Calculated properties

Task: estimate the GGA-PBEsol result for the chromium aluminum boride CrAlB$_3$ in Cm (ε$_{biax}$ = -2% in the (001) plane).
Answer: cell length a 7.165 Å, unit-cell parameter b 2.881 Å, c 4.743 Å, crystal density 4.275 g/cm3, mean distance to the closest neighbouring atom 1.917 Å and shortest Al nearest-neighbour distance 2.191 Å

Q: What does GGA-PBE give for Fe$_3$Co$_2$Ni intermetallic in P4/mmm?
A: The net magnetization is 2.03 μB per atom.